First-principles data

crystal, symmetry, case, functional, nitrogen Bader net charge at a total defect charge of +5 [e]
rutile titanium dioxide, P42/mnm, nitrogen interstitial defect (N_i), r²SCAN, 0.84